Calculated properties

SnGe₃ (R3̄, No. 148), (101̄0)-oriented surface, 9.0 Å slab | DFT (r2SCAN) | work function 4.45 eV
Ta₃W₂Ru (P4/mmm, No. 123), (110)-oriented surface, 9.0 Å slab | r2SCAN+SOC | work function 4.72 eV
half-Heusler ErNiSb (F4̄3m, No. 216), (110)-oriented surface, 8.8 Å slab | DFT (PBEsol) | work function 3.51 eV
CoRh₂Te₄, (001) film, around 12 Å in thickness, indices relative to the ordered structure's axes | HISS (remark: doubtful: this k-mesh is coarse for a metal) | work function 4.81 eV
Hf2RuZn (P4/mmm), (110) surface, 11.4 Å film | DFT (PBEsol) | work function 4.28 eV
Sc₃Pd₂Zn (P4/mmm, No. 123), (110)-oriented surface, 7.0 Å slab | HSEsol | work function 3.64 eV
WPtNi (I4mm, No. 107), (100)-oriented surface, 5.4 Å slab | DFT (r2SCAN) | work function 4.76 eV
BaNi₂SnSb (P4/nmm, No. 129), (100)-oriented surface, 9.0 Å slab | DFT (r2SCAN) | work function 3.67 eV
ThRuSi₃ (I4mm, No. 107), (100)-oriented surface, 6.3 Å slab | DFT (r2SCAN) | work function 4.01 eV
LaZnAsN (R3m, No. 160), (112̄0)-oriented surface, 7.9 Å slab | DFT (r2SCAN) | work function 4.00 eV
BaPtGa₃ (I4mm, No. 107), (100)-oriented surface, 8.9 Å slab | DFT (PBEsol) | work function 3.59 eV
IrPdZnSn (I4̄m2, No. 119), (100)-oriented surface, 12.4 Å slab | r2SCAN+SOC | work function 4.60 eV
PtAg₃, (010) film, ~8 Å slab cut parallel to the {110} planes of the cubic parent structure | BEEF-vdW | work function 4.67 eV
Ti₂TaFe (P4/mmm, No. 123), (110)-oriented surface, 12.6 Å slab | optB86b-vdW | work function 4.40 eV
CaRhIrSn2 (P4/nmm), (100) surface, 4.4 Å film | vdW-DF3-opt1 | work function 4.01 eV
Sc4Pd2CuIn (R-3m), (10-10) surface, 6.8 Å film | DFT (PBEsol) | work function 3.51 eV
Rh₄Pt₅Zn (P4/mmm, No. 123), (110)-oriented surface, 5.8 Å slab | hybrid DFT (HSE06) | work function 5.28 eV
Zr₂FeIn (P4/mmm, No. 123), (110)-oriented surface, 8.9 Å slab | hybrid DFT (HSE06) (remark: doubtful) | work function 4.01 eV
Mg₂Sc₃Ni₂, (110) film, ~11 Å thick, indexed on the ordered crystal's axes, outermost Mg replaced by Li | HSEsol (remark: doubtful) | work function 3.38 eV
La3Pt2NiZnSn2 (Amm2), (010) surface, 6.5 Å film | hybrid DFT (HSE06) | work function 2.35 eV
Mg₄Pd₅Au (P4/mmm, No. 123), (101)-oriented surface, 12.6 Å slab | SG4 | work function 3.79 eV
WRu₅Al₄ (P4/mmm, No. 123), (101)-oriented surface, 11.7 Å slab | DFT-LDA | work function 4.29 eV
Ge₂SbS₃ (P2₁/m, No. 11), sheet, 2L | vdW-DF3-opt1 | work function 5.30 eV
BaPtSi₃ (I4mm, No. 107), (100)-oriented surface, 8.8 Å slab | DFT (r2SCAN) | work function 3.60 eV
Rh₂NiAl (Fm3̄m, No. 225), (110)-oriented surface, 8.3 Å slab | DFT (r2SCAN) | work function 4.82 eV
CoPd (R-3m), (10-11) surface, 9.1 Å film | DFT (r2SCAN) | work function 4.73 eV
Pd₅Zn₂Si (Pbam, No. 55), (100)-oriented surface, 10.7 Å slab | DFT (r2SCAN) | work function 4.45 eV
ZrMnPt2 (I4/mmm), (100) surface, 8.0 Å film | mBEEF | work function 4.21 eV
α-RuP₄, (010)-oriented surface, 7.0 Å slab | DFT (PBEsol) | work function 5.13 eV
Mg₄Au₂Sn (R3̄m, No. 166), (101̄1)-oriented surface, 11.9 Å slab | WC | work function 3.74 eV
Au₆Ag₂In (C2/m, No. 12), (001)-oriented surface, 8.2 Å slab | DFT (PBEsol) (remark: doubtful) | work function 5.04 eV
CaRh₂Al₂ (P4/mbm, No. 127), (100)-oriented surface, 11.1 Å slab | BEEF-vdW | work function 4.55 eV